DFT results

| formula | space group | case | method | remark | result | expt. |
|---|---|---|---|---|---|---|
| In₄GaP₃Sb₂ | #160 | -0.8% isotropic strain within the (112̄0) plane | HSE06 hybrid DFT | - | volume 27.9 Å³ per atom | - |
| BaSrMo₂O₈ | #119 | - | r²SCAN-L | - | volume 17.9 Å³ per atom | - |
| Cu2Al | Cmcm | - | r²SCAN+SOC | - | density of states within about 0.2 eV of the Fermi level 0.272 states/eV per atom | - |
| C2BiO3 | C2/m | -1.6% biaxial strain in the (100) plane | G0W0+BSE | - | binding energy of the lowest direct exciton 1.538 eV; refractive index at 589 nm with excitons 2.179 | - |
| Cu3Ag | I4/mmm | - | r2SCAN meta-GGA | - | phonon-limited resistivity at 300 K 2.2 μΩ cm | - |
| Cd₅Ag | #123 | - | r2SCAN meta-GGA | - | density 8.981 g/cm³; mean distance to the nearest neighbour 3.027 Å; lattice constant a 3.086 Å; lattice constant c 13.01 Å; mean distance from the Cd site to its 12 nearest neighbours 3.095 Å | - |
| K₂LaYTe₄ | #10 | - | vdW-DF-cx | - | formation energy -1.52 eV per atom | - |
| Be₃Cd₂Zn₂Se₇ | #160 | - | PET-OMAD-S (machine-learned potential) | - | lowest optical phonon at the zone centre (negative if imaginary) 26.41 cm⁻¹; mean lattice thermal conductivity at 300 K 7.304 W/(m K); lattice thermal conductivity across the c axis at 300 K 8.467 W/(m K); lattice thermal conductivity along the c axis at 300 K 4.978 W/(m K); mean lattice thermal conductivity at 300 K with a single isotope of each element 7.717 W/(m K) | - |
| chalcopyrite CuGaSe₂ | - | - | r2SCAN meta-GGA | - | theoretical smallest direct gap 0.566 eV | band gap 1.68 eV (chalcopyrite) |
| NbTi₃Sb₂P₂ | #156 | - | r2SCAN meta-GGA | - | volume 18.2 Å³ per atom | - |
| Mg₃Rh₂PtIn₃ | #189 | - | HSE06 hybrid DFT | without LO-TO splitting | highest zone-center phonon 313 cm⁻¹ | - |
| PdRh₂ | #164 | - | vdW-DF2 | - | volume 15.9 Å³ per atom | - |
| GaB | #160 | - | HSE06 hybrid DFT | - | density of states within about 0.2 eV of the Fermi level 0.186 states/eV per atom; mean Fermi velocity 13.78 10⁵ m/s | - |
| ZrO2 | P42/nmc | +3% shear strain between [100] and [001] | HSE06 hybrid DFT | - | theoretical smallest direct gap 5.783 eV | ZrO2 (tetragonal, P42/nmc): smallest direct gap 5.87 eV (film, nanostructure, 5 nm layers in Al2O3 nanolaminate, Al2O3 absorption subtracted, optical transmission and reflection) |
| FeNi₂ZnN | #123 | - | SevenNet-l3i5 (machine-learned potential) | - | elastic constant C44 36.91 GPa; Poisson's ratio (Hill average) 0.357; longitudinal speed of sound in a polycrystal 6.010 km/s; transverse speed of sound in a polycrystal 2.830 km/s; elastic Debye temperature 432.4 K | - |
| KNaLi2Be4Sb4 | C2/m | - | PBE0 | - | theoretical band gap 1.87 eV | - |
| Sn₄GeTe₅ | #166 | - | DFT-LDA | - | formation energy -0.25 eV per atom | - |
| MgZnCdSe₃ | #4 | - | B3LYP | - | theoretical band gap 2.85 eV | - |
| Rb₂Ba₂BiSb | #115 | - | DFT (PBEsol) | - | shear modulus (Hill average) 7.92 GPa; Young's modulus (Hill average) 20.82 GPa; elastic constant C11 28.71 GPa; elastic constant C12 15.59 GPa; elastic constant C13 11.66 GPa | - |
| HfMoNb₂Ge₂ | #107 | - | PET-MAD-S 1.6 (machine-learned potential) | - | volume 17.2 Å³ per atom | - |
| TaGaSeCl₄ | #5 | - | r²SCAN+rVV10 | - | volume 26.2 Å³ per atom | - |
| Cd₄SeTe₃ | #123 | - | DFT (PBEsol) | - | formation energy -0.30 eV per atom | - |
| Zr₂WTa₃ | #166 | - | DFT (PBEsol) | - | lowest optical phonon at the zone centre (negative if imaginary) 91.97 cm⁻¹; resistivity from phonons at 300 K (in the basal plane) 50.41 μΩ cm; resistivity from phonons at 300 K (along c) 45.79 μΩ cm; electron-phonon coupling constant λ 0.764; electrons' mean free path at 300 K 1.976 nm | - |
| Mg₃CdSe₄ | #115 | - | PBEsol+SOC | - | lowest optical phonon at the zone centre (negative if imaginary) 44.31 cm⁻¹ | - |